* SrLa3Zn2 in P4/mmm: PET-OMAD-S (machine-learned potential) bulk modulus 28 GPa
* TiAu2Ga in P63/mmc, no. 194: DFT-PBEsol bulk modulus 150 GPa
* ordered Ta0.5Nb0.5W2Mo in P-4m2, no. 115: PET-MAD-S 1.6 (machine-learned potential) bulk modulus 199 GPa
* Cu2ZnHfSe4 in I-42m: MACE-MPA-0 (machine-learned potential) bulk modulus 59 GPa
* TiPtSi in F-43m, no. 216: DFT-PBEsol bulk modulus 180 GPa
* LaIrGe2Si in I4mm, no. 107: DFT-PBEsol bulk modulus 119 GPa
* Ba2CuO2F in R-3m, no. 166: DFT-r2SCAN bulk modulus 49 GPa
* TaNbCuAl3 in R3m, no. 160: PET-OMAD-S (machine-learned potential) bulk modulus 147 GPa
* YPdZn2Al in Imm2, no. 44: DFT-PBEsol bulk modulus 97 GPa
* Pt2AgAu in P2/m: EAM (force field) bulk modulus 209 GPa
* MgNi2In in P63/mmc, no. 194: PET-OMat-S (machine-learned potential) bulk modulus 101 GPa
* NiPtBi2 in P-3m1, no. 164: DFT-PBEsol bulk modulus 113 GPa
* SrCd in Pm-3m: PET-OMAD-S (machine-learned potential) bulk modulus 28 GPa
* WRu2Cu in Fm-3m, no. 225: DFT-PBEsol bulk modulus 293 GPa
* KTlTe2 in I4/mcm: PET-OMAD-S+D3(BJ) (machine-learned potential) bulk modulus 24 GPa
* MgCd2InPd6Si2 in R3m, no. 160: DFT-PBEsol bulk modulus 144 GPa
* LuSbS in I4/mmm, no. 139: MACE-MPA-0 (machine-learned potential) bulk modulus 63 GPa
* ScHfNO2 in I212121, no. 24: DFT-PBEsol bulk modulus 205 GPa
* CaLaZnSbO6 in Cm, no. 8: HISS+SOC bulk modulus 160 GPa
* beta-Sn3N4: PET-MAD-S 1.6 (machine-learned potential) bulk modulus 117 GPa [experiment: Sn3N4 (γ, spinel, Fd-3m): bulk modulus 149 GPa (equation of state)]
* CoIrNi2Cu8 in I4/mmm, no. 139: SevenNet-l3i5 (machine-learned potential) bulk modulus 165 GPa
* Na2LiAg2AuC6 in C2, no. 5: DFT-PBEsol bulk modulus 34 GPa
* CsSiO6I in P312, no. 149: PBE0+SOC bulk modulus 67 GPa
* Sc3Zn2Ge in P-3m1, no. 164: DFT-PBEsol bulk modulus 87 GPa